Computed values

We ran HSE06@PBE on GeSi₂N₄ (Pm, No. 6) (uniaxial strain ε = +1.5% along [100]) and found that its theoretical smallest direct gap is 4.996 eV.